Calculated properties

A neutral La-on-Au antisite in La2AuGe (P4/mmm) (32-atom cell) was studied in DFT-PBEsol, where its density of states N(E) averaged over approximately E_F ± 0.4 eV equals 0.923 states/eV per atom.